DFT results

- gallium(III) nitride (GaN), Ru_Ga, charge -1, spin 2, about Cs symmetry, nucleus: Ga with 4 N at 1.90 to 1.97 Å, 3.16 Å from the atom with the most spin, mean of 2 alike: PBEsol on HSE06 geometries (remark: the ground state is unsure) nuclear quadrupole coupling constant (NQCC) of gallium-69 -11.7 MHz, Voronoi atomic spin population ρ 0.014 electrons